Computed values

GW (G0W0@r²SCAN) gives GaBNAs (P$\bar{6}$m2) a calculated bandgap of 0.39 eV.

GGA-PBEsol predicts that RbMgSbCl$_6$ (P312) has a C$_{33}$ of 14.76 GPa, a C$_{44}$ of 6.50 GPa, an isotropic Poisson ratio (VRH) of 0.334, a longitudinal sound velocity v$_l$ (polycrystalline) of 2.982 km/s, a polycrystalline shear wave velocity of 1.490 km/s and a Debye temperature derived from elastic moduli of 158.0 K.

PET-MAD-S 1.6 (machine-learned potential) predicts that BGa3P3Sb (P3m1) has a volume of 19.8 A^3/atom.

HSE06 hybrid DFT predicts that ZrV$_2$NbN$_4$ (P4/mmm) (remark: not the ground state) has a calculated bandgap of 0.00 eV.

HSE12s predicts that Si$_2$S$_3$O (C2) has a calculated minimum direct energy gap of 4.590 eV.

revM06 predicts that CsK2Br3 (Immm) (at 4 GPa) has a calculated bandgap of 7.19 eV.

HSE06 hybrid DFT gives CoNi$_3$Ag$_2$ (P2/m) (remark: doubtful: the cell isn't fully relaxed) a total magnetic moment per atom of 0.80 μ_B/atom.

GGA-PBEsol gives Cs2AlBr5 (P4/mmm) (remark: without LO-TO splitting) an ω$_{max}$(Γ) of 312 cm⁻¹.